| Formula | Case | Theory | Remark | Result |
|---|---|---|---|---|
| fluorinated (-111) face of monoclinic-phase HfO<sub>2</sub> carrying 18.3 fluorine atoms per square nanometer | surface F atom (bonded to Hf; 0.5 Å below the adsorbate-free surface's top heavy atom) beside intact adsorbed MoF6, adsorbed at an areal density of 0.76/nm² | r2SCAN ΔSCF on r2SCAN+rVV10 geometries | its lab check passed, but had no case like this; the surface is metastable, as it has a lower form; a bond of the surface opens | F 1s BE (vs. E<sub>vac</sub> of the adsorbate-free surface, one-point calibration to experiment) 691.19 eV |
| clean GaAs(110) surface | F atom (bonded to B; F-B 1.34 Å) of intact adsorbed BF3, adsorbed at an areal density of 0.74/nm² | PBEsol ΔSCF on r2SCAN+rVV10 geometries | its lab check passed, but had no case like this | F 1s BE (vs. E<sub>vac</sub> of the adsorbate-free surface, one-point calibration to experiment) 690.92 eV |
| (111) surface of TiN with a full NH overlayer where the next nitrogen layer would lie | F atom (bonded to Ti of the surface) of adsorbed atomic F, adsorbed at an areal density of 1.08/nm² | r2SCAN ΔSCF on r2SCAN+rVV10 geometries | its lab check passed, but had no case like this; an idealized termination; a bond of the surface opens; the hole is probably overscreened in this small cell | E<sub>B</sub>(F 1s) (E<sub>F</sub> = 0, calibrated to one experimental line) 685.68 eV |
| hydroxylated (-111) surface of monoclinic ZrO<sub>2</sub> with 4.5 bridging OH groups per nm² | F atom (bonded to W, and to Zr of the surface; one of 3 alike) of intact adsorbed WF6, adsorbed at an areal density of 0.75/nm² | PBEsol ΔSCF on r2SCAN+rVV10 geometries | its lab check passed, but had no case like this; a bond of the surface opens | F 1s BE (vs. E<sub>vac</sub> of the adsorbate-free surface, one-point calibration to experiment) 689.76 eV |
| Cl:Si<sub>0.5</sub>Ge<sub>0.5</sub>(100)-(2×1) with both atoms of every dimer singly Cl-terminated | F atom (bonded to Si of the surface; F-surface Si 1.61 Å) of reacted F2 (split into 2 × F (on Si)), adsorbed at an areal density of 0.82/nm² | HSE06 ΔSCF on r2SCAN+rVV10 geometries | one random arrangement of the alloy; other products may be lower | F 1s BE (vs. E<sub>vac</sub> of the adsorbate-free surface, one-point calibration to experiment) 691.08 eV |
| Ru(0001), with a quarter layer of O in hcp hollows (2×2) | F atom (bonded to C, and to Ru of the surface) of intact adsorbed CF2, coverage 0.99 per nm² | PBEsol ΔSCF on r2SCAN+rVV10 geometries | its lab check passed, but had no case like this; at best metastable, as a reacted form is lower | E<sub>B</sub>(F 1s) (E<sub>F</sub> = 0, calibrated to one experimental line) 685.46 eV |
| hydroxylated MgO(111), with 13.1 bridging OH per nm² | F atom (bonded to 3 Mg of the surface) of reacted WF6 (split into F5OW (with O from the slab, with no bond to the surface) and F (on Mg)), coverage 1.09 per nm² | HSE06 ΔSCF on r2SCAN+rVV10 geometries | its lab check passed, but had no case like this; other products may be lower | F 1s BE (vs. E<sub>vac</sub> of the adsorbate-free surface, one-point calibration to experiment) 687.38 eV |
| bare amorphous Al2O3 | F atom (in F5W; bonded to W; one of 3 alike) of reacted WF6 (split into F5W (on Al and O) and F (on Al)), coverage 0.90 per nm² | r2SCAN ΔSCF on r2SCAN+rVV10 geometries | its lab check passed, but had no case like this; one small patch, and a learned potential made the glass; other products may be lower; less sure, as electrons probably drifted into a level that the hole pulls down | F 1s BE (vs. E<sub>vac</sub> of the adsorbate-free surface, one-point calibration to experiment) 691.99 eV |